{"compound": "transition state for diffusion of P into the Ni-terminated δ-Ni2Si(100) surface", "system": "axes b < a < c, 1.9 P atoms/nm², between its most stable site on the surface and that up to 2.15 Å deep", "method": "rev-vdW-DF2", "remark": "the saddle leads to a state with a displaced host atom", "frozen-host vibration frequency of the phosphorus atom for the softer of its two modes transverse to the path [cm^-1]": 236, "ν⊥(P) (higher of two modes perpendicular to the path, fixed host) [cm^-1]": 382}
{"compound": "P adatom on the mixed Ni/Si-terminated NiSi(010) surface", "system": "axes b < a < c, 1.7 P atoms/nm², most stable site", "method": "rev-vdW-DF2", "ν_min(P) (lowest of 3 modes, fixed host) [cm^-1]": 205, "middle of the three vibrational frequencies of P (host atoms fixed) [cm^-1]": 282, "highest of three vibrational eigenfrequencies with only the P atom free to move [cm^-1]": 323}